First-principles data

(10-10) Nb2AlC MAX phase surface by r2SCAN meta-GGA (remark: on (10−10), with the saddle 0.36 eV below the gas) -> H2O dissociation barrier starting from the gas-phase molecule at the r2SCAN level 0.00 eV